Calculated properties

Q: What does rev-vdW-DF2 give for Al(CH₃)₃F on Al-terminated D0₂₃-ZrAl₃(110)?
A: The d_min(Al_ads-Al_surf) is 3.17 Å, the shortest interfacial C–Al bond, adsorbate C to surface Al is 2.23 Å, the shortest interfacial F–Al bond, adsorbate F to surface Al is 1.84 Å, the longest Al–C bond in the adsorbed species is 2.12 Å and the Al–F bond length in the adsorbate is 1.83 Å.

Q: What does rev-vdW-DF2 give for Al(CH3CH(CH2)CH3)2(dmap) adsorbed on Al-terminated NiAl(100) (dmap: 1-dimethylamino-2-propoxide)?
A: The d_min(Al_ads-Al_surf) is 2.67 Å, the shortest interfacial O–Al bond, adsorbate O to surface Al is 1.86 Å, the shortest interfacial N–Al bond, adsorbate N to surface Al is 2.20 Å, the longest Al–C bond in the adsorbed species is 2.02 Å, the r_max(C–C), adsorbate-internal bonds is 1.54 Å and the Al–O bond length in the adsorbate is 1.95 Å.

Q: What does rev-vdW-DF2 give for Al(CH3)2Cl adsorbed on Al/Co-terminated CoAl(110) precovered with 14.3 Al per nm² (0.91 nm² cell) (remark: it may split as it lands)?
A: The d_min(Al_ads-Al_surf) is 2.65 Å, the shortest interfacial C–Al bond, adsorbate C to surface Al is 2.15 Å, the shortest interfacial Cl–Al bond, adsorbate Cl to surface Al is 2.39 Å, the longest Al–C bond in the adsorbed species is 2.20 Å and the Al–Cl bond length in the adsorbate is 2.35 Å.